Computed values

[TM] (001) Au3Cu2 surface (#71), slab thickness = 22.5 Å (remark: doubtful: it includes the strain energy of another functional's geometry): surface energy = 1.5 J/m² [experiment: Cu0.4Au0.6 (alloy): mean surface energy = 0.91 J/m² (1123 K)]
[r2SCAN] (001) Ba3Pd2Zn4 surface (#12), slab thickness = 8.8 Å: surface energy = 0.5 J/m²
[PET-OMat-S (machine-learned potential)] (11-20) Rb2YScS4 surface (#164), slab thickness = 7.8 Å: surface energy = 0.4 J/m²
[r2SCAN] (100) Ni5Ga2Si surface (#139), slab thickness = 7.3 Å: surface energy = 1.7 J/m²
[BEEF-vdW] LaCuZnGa2 (I-4m2), (100) surface, 8.5 Å film (remark: doubtful: it includes the strain energy of another functional's geometry): surface energy = 1.2 J/m²
[r2SCAN] Pb2CdSnSe4 (R3m), (11-20) surface, 10.5 Å film: surface energy = 0.3 J/m²
[r2SCAN] cobalt phosphosulfide (CoPS) (#14), (001) surface, slab thickness = 13.3 Å: surface energy = 1.1 J/m²
[PBEsol] Ti3Pd7 (C2/m), (100) surface, 13.7 Å film: surface energy = 2.1 J/m²